DFT results

* a-Si$_{3}$N$_{4}$ with 4.3 NH$_{2}$/nm² and 4.3 NH/nm², Mo(CO)6 adsorbed on a full inhibitor layer of acetic acid (bound by AcOH + NH2* → C2H3O2* + NH3; 4.3 per nm²), less one molecule per cell,, 1.16 nm² surface unit cell: transition-state theory on optB88-vdW//r2SCAN+rVV10 (remark: not checked against measurements; one patch of a glass that a learned potential made; the slab has a lower form; with estimated vibrations) Arrhenius parameter E$_{a}$ of molecular desorption at 250 °C 0.65 eV, base-10 logarithm of the rate constant for desorption of the intact molecule in s⁻¹ at 150 °C 8.6, base-10 logarithm of the rate constant for desorption of the intact molecule in s⁻¹ at 250 °C 10.1, base-10 logarithm of the rate constant for desorption of the intact molecule in s⁻¹ at 350 °C 11.1
* clean W(110), tricarbonyl(cycloheptatriene)molybdenum adsorbed on a full inhibitor layer of trimethoxy(propyl)silane (bound by Si(nPr)(OMe)3 → SiC5H13O2* + CH2O* + ½ H2; 2.0 per nm²), 1.48 nm² surface unit cell: transition-state theory on optB88-vdW//r2SCAN+rVV10 (remark: not checked against measurements; with estimated vibrations) Arrhenius parameter E$_{a}$ of molecular desorption at 250 °C 0.96 eV, base-10 logarithm of the rate constant for desorption of the intact molecule in s⁻¹ at 150 °C 6.5, base-10 logarithm of the rate constant for desorption of the intact molecule in s⁻¹ at 250 °C 8.7, base-10 logarithm of the rate constant for desorption of the intact molecule in s⁻¹ at 350 °C 10.1
* amorphous SiO2 with 4.1 OH per nm², dichlorobis(cyclopentadienyl)hafnium adsorbed, 1.45 nm² cell: transition-state theory on r2SCAN+rVV10 (remark: not checked against measurements; one patch of a glass that a learned potential made; the reference surface relaxed to a lower form; the slab has a lower form) Arrhenius parameter E$_{a}$ of molecular desorption at 250 °C 1.21 eV, log10 of the pre-exponential factor for molecular desorption in s⁻¹ at 250 °C 18.4, base-10 logarithm of the rate constant for desorption of the intact molecule in s⁻¹ at 150 °C 4.0, base-10 logarithm of the rate constant for desorption of the intact molecule in s⁻¹ at 250 °C 6.7, base-10 logarithm of the rate constant for desorption of the intact molecule in s⁻¹ at 350 °C 8.6, base-10 logarithm of the rate constant for desorption of the intact molecule in s⁻¹ at 450 °C 9.9
* bare Mo(110), Mo(CO)6 adsorbed on a full inhibitor layer of HCOOH (bound by HCOOH → CHO2* + ½ H2; 7.2 per nm²), less one molecule per cell,, 1.54 nm² cell: transition-state theory on r2SCAN+rVV10 (remark: not checked against measurements; with estimated vibrations) Arrhenius parameter E$_{a}$ of molecular desorption at 250 °C 0.95 eV, log10 of the pre-exponential factor for molecular desorption in s⁻¹ at 250 °C 19.1, base-10 logarithm of the rate constant for desorption of the intact molecule in s⁻¹ at 150 °C 7.7, base-10 logarithm of the rate constant for desorption of the intact molecule in s⁻¹ at 250 °C 9.9, base-10 logarithm of the rate constant for desorption of the intact molecule in s⁻¹ at 350 °C 11.4
* clean Ru(0001), bis(ethylcyclopentadienyl)ruthenium adsorbed on a full inhibitor layer of diethyl disulfide (bound by Et2S2 → 2 C2H5S*; 2.5 per nm²), less one molecule per cell,, 1.57 nm² surface unit cell: transition-state theory on rev-vdW-DF2//r2SCAN+rVV10 (remark: not checked against measurements; with estimated vibrations) Arrhenius parameter E$_{a}$ of molecular desorption at 250 °C 0.85 eV, base-10 logarithm of the rate constant for desorption of the intact molecule in s⁻¹ at 150 °C 8.1, base-10 logarithm of the rate constant for desorption of the intact molecule in s⁻¹ at 250 °C 10.0, base-10 logarithm of the rate constant for desorption of the intact molecule in s⁻¹ at 350 °C 11.3
* amorphous Ta$_{2}$O$_{5}$ with 4.7×10¹⁴ OH/cm², MoO2Cl2 adsorbed on a full inhibitor layer of trimethoxy(propyl)silane (bound by Si(nPr)(OMe)3 + H* → SiC5H13O2* + CH4O; 1.6 per nm²), 1.27 nm² surface unit cell: transition-state theory on HSE06-D3(BJ)//r2SCAN+rVV10 (remark: not checked against measurements; one patch of a glass that a learned potential made; the slab has a lower form; with estimated vibrations) Arrhenius parameter E$_{a}$ of molecular desorption at 400 °C 1.04 eV, base-10 logarithm of the rate constant for desorption of the intact molecule in s⁻¹ at 250 °C 7.8, base-10 logarithm of the rate constant for desorption of the intact molecule in s⁻¹ at 400 °C 10.0, base-10 logarithm of the rate constant for desorption of the intact molecule in s⁻¹ at 550 °C 11.4
* amorphous HfO2 with 6.7 OH per nm², methoxo(methyl)bis(methylcyclopentadienyl)hafnium adsorbed on a full inhibitor layer of butylphosphonic acid (bound by BuPO3H2 + OH* → PC4H10O3* + H2O; 3.3 per nm²), 1.19 nm² cell: transition-state theory on rev-vdW-DF2//r2SCAN+rVV10 (remark: not checked against measurements; one patch of a glass that a learned potential made; with estimated vibrations) Arrhenius parameter E$_{a}$ of molecular desorption at 250 °C 0.70 eV, base-10 logarithm of the rate constant for desorption of the intact molecule in s⁻¹ at 150 °C 10.4, base-10 logarithm of the rate constant for desorption of the intact molecule in s⁻¹ at 250 °C 12.0, base-10 logarithm of the rate constant for desorption of the intact molecule in s⁻¹ at 350 °C 13.1
* amorphous Al$_{2}$O$_{3}$ with 7.2×10¹⁴ OH/cm², MoF6 adsorbed on a full inhibitor layer of (dimethylamino)trimethylsilane (bound by SiMe3(NMe2) + H* → SiC3H9* + C2H7N; 2.7 per nm²), 1.11 nm² surface unit cell: transition-state theory on HSE06-D3(BJ)//r2SCAN+rVV10 (remark: not checked against measurements; one patch of a glass that a learned potential made; the slab has a lower form; with estimated vibrations) Arrhenius parameter E$_{a}$ of molecular desorption at 400 °C 0.36 eV, base-10 logarithm of the rate constant for desorption of the intact molecule in s⁻¹ at 250 °C 11.8, base-10 logarithm of the rate constant for desorption of the intact molecule in s⁻¹ at 400 °C 12.6, base-10 logarithm of the rate constant for desorption of the intact molecule in s⁻¹ at 550 °C 13.1
* TiN(111), with a full layer of NH in the places of the next N, (dimethylamino)trimethylsilane adsorbed, 0.93 nm² cell: transition-state theory on r2SCAN+rVV10 (remark: not checked against measurements) Arrhenius parameter E$_{a}$ of molecular desorption at 250 °C 0.55 eV, log10 of the pre-exponential factor for molecular desorption in s⁻¹ at 250 °C 17.6, base-10 logarithm of the rate constant for desorption of the intact molecule in s⁻¹ at 150 °C 11.0, base-10 logarithm of the rate constant for desorption of the intact molecule in s⁻¹ at 250 °C 12.3, base-10 logarithm of the rate constant for desorption of the intact molecule in s⁻¹ at 350 °C 13.1
* clean Cu(111), MoO2Cl2 adsorbed on a full inhibitor layer of ethanol (bound by EtOH → C2H5O* + ½ H2; 4.7 per nm²), less one molecule per cell,, 1.48 nm² surface unit cell: transition-state theory on r2SCAN+rVV10 (remark: not checked against measurements; a better pose may have been missed; the inhibitors move aside, over an unknown barrier; with estimated vibrations) Arrhenius parameter E$_{a}$ of molecular desorption at 400 °C 1.81 eV, log10 of the pre-exponential factor for molecular desorption in s⁻¹ at 400 °C 17.4, base-10 logarithm of the rate constant for desorption of the intact molecule in s⁻¹ at 250 °C 0.0, base-10 logarithm of the rate constant for desorption of the intact molecule in s⁻¹ at 400 °C 3.9, base-10 logarithm of the rate constant for desorption of the intact molecule in s⁻¹ at 550 °C 6.3